α-Al2O3, fluorine-magnesium pair (F_O–Mg_Al), defect charge of 0; r2SCAN; 2-atom average of the O net atomic charge (Bader) at 2.2 Å from the defect center -1.66 e; net Bader charge of one oxygen atom located 2.3 Å from the centre of the defect -1.65 e; net Bader charge of one oxygen atom located 2.4 Å from the centre of the defect -1.65 e; net Bader charge of one aluminum atom located 2.4 Å from the centre of the defect 2.50 e; net Bader charge of one aluminum atom located 2.6 Å from the centre of the defect 2.51 e; net Bader charge of one oxygen atom located 2.7 Å from the centre of the defect -1.67 e
amorphous SiO2 with 4.1 OH per nm², surface O atom (bonded to Si, and to C of the adsorbate; 0.4 Å below the adsorbate-free surface's top heavy atom) beside reacted CF2 (inserted into a surface Si-O bond), coverage 0.69 per nm²; r2SCAN on r2SCAN+rVV10 geometries (remark: one small patch, and a learned potential made the glass; the surface is metastable, as it has a lower form; other products may be lower); ground-state q_Bader(O) -1.38 e; Bader atomic charge q(O) in the core-hole final state, hole charge counted -0.77 e